DFT results

| Compound | Symmetry | System | Functional | Remark | Isotropic hyperfine parameter a(⁶⁹Ga) [MHz] | Ga-69 dipolar hyperfine constant A_dip (A∥ = A_iso + 2A_dip) [MHz] |
|---|---|---|---|---|---|---|
| β-Ga2O3 | C2/m, #12 | Be replacing Ga adjacent to Be replacing Ga, charge -1, spin 1/2, on the Ga site with 4 O at a mean 1.84 Å and the Ga site with 4 O at a mean 1.84 Å, about Cs symmetry, nucleus: Ga with 6 O at 1.92 to 2.12 Å, 2.12 Å from the atom with the most spin | DD-PBE0 on HSE06 geometries | the isotropic part lacks core polarization | -45.7 | -1.00 |
| GaP | - | Mn replacing Ga, charge 0, spin 2, about C3v symmetry, nucleus: Ga with 4 P at 2.36 to 2.37 Å, 3.86 Å from the atom with the most spin, mean of 3 alike | r²SCAN on HSE06 geometries | the isotropic part lacks core polarization; in a test radical the isotropic part was over 25% off the all-electron value | 21.1 | 0.96 |
| GaN | - | F replacing N adjacent to Mn replacing Ga, charge +2, spin 2, about Cs symmetry, nucleus: Ga with 4 N at 1.94 to 1.98 Å, 3.14 Å from the atom with the most spin, mean of 2 alike | DD-PBE0 on HSE06 geometries | the isotropic part lacks core polarization | 16.3 | 1.24 |
| rutile SnO2 | - | Al replacing Sn adjacent to Ga replacing Sn, charge -1, spin 1/2, about Cs symmetry, nucleus: Ga with 6 O at 1.95 to 2.23 Å, part of the defect, 2.23 Å from the atom with the most spin | DD-PBE0 on HSE06 geometries | the isotropic part lacks core polarization | -28.4 | -0.54 |
| GaAs | - | Pt replacing Ga, charge -2, spin 1/2, about Cs symmetry, nucleus: Ga with 4 As at 2.44 to 2.48 Å, 4.02 Å from the atom with the most spin, mean of 2 alike | DD-PBE0 on HSE06 geometries | the isotropic part lacks core polarization | 45.7 | 3.34 |
| ZnGaInO4 | P2/m, #10 | N replacing O adjacent to W replacing In, Ga and Zn ordered in rows, charge +1, spin 1/2, on the In site with 6 O at a mean 2.19 Å and the O site with 1 Ga and 3 In at a mean 2.15 Å, about Cs symmetry, nucleus: Ga with 4 O at 1.88 to 2.08 Å and 1 N at 2.04 Å, 3.48 Å from the atom with the most spin | PBEsol on HSE06 geometries | sensitive to the k-mesh; rough, as it's sensitive to the k-mesh; the isotropic part lacks core polarization | 1.37 | -0.37 |